First-principles data

Sb1 Sr1 Zr1 (space group P4/nmm)
functional: DFT (r2SCAN)
remark: the magnetic order is undecided
largest atomic moment: 0.13 μB
magnetisation: 0.00 T
size of the spin polarisation at Fermi level: 0.00 %
lead of parallel spins over the best other order: -1 meV per magnetic atom

Gd1 H6 K2 Li1 (space group Fm-3m)
functional: DFT (r2SCAN)
largest atomic moment: 6.83 μB
magnetisation: 0.00 T
lead of parallel spins over the best other order: -1 meV per magnetic atom

Mo1 N5 Nb3 (space group Cm)
functional: DFT (r2SCAN)
largest atomic moment: 0.46 μB
magnetisation: 0.00 T
size of the spin polarisation at Fermi level: 0.00 %
lead of parallel spins over the best other order: -18 meV per magnetic atom

Fe2 Si3 Y1 (space group P-3m1)
functional: DFT (r2SCAN)
largest atomic moment: 0.68 μB
magnetisation: 0.00 T
size of the spin polarisation at Fermi level: 0.00 %
lead of parallel spins over the best other order: -19 meV per magnetic atom